DFT (r2SCAN) gives an In atom (bonded to 5 O; 3.56 Å from the defect) at an O vacancy with two H 3.5 and 4.1 Å away (charge 0; as two H on metals; the missing O was bonded to 1 In and 2 Ga; the metals nearest to the vacant site are Ga at 2.0 Å, In at 2.0 Å, Ga at 2.3 Å, In at 3.0 Å and In at 3.5 Å) in In-Ga-O in the amorphous phase (In:Ga at. ratio 1:2) (remark: such values missed their lab check, which had only other elements; a learned potential made the glass) a ¹¹⁵In C_Q of -121 MHz and an electric field gradient asymmetry parameter of 0.68.
harmonic transition-state theory on rev-vdW-DF2 predicts that the reaction Rh(hfac)(CO)2* → Rh(CO)2* + hfac* on Rh(211) precovered with 1.1 hfac per nm² (1.78 nm² cell, hfac: hexafluoroacetylacetonate) (remark: this method missed its lab check on clean surfaces' barriers; DFT didn't follow the whole path; may be too fast, as any rise to the separated fragments isn't counted) has a log10 of the forward rate constant in s⁻¹ at 200 °C of -3.2, a log10 of the forward rate constant in s⁻¹ at 300 °C of -0.2, a log10 of the forward rate constant in s⁻¹ at 400 °C of 1.8 and a log10 of the reactive sticking coefficient at 300 °C, neglecting site blocking by the layer of 0.0.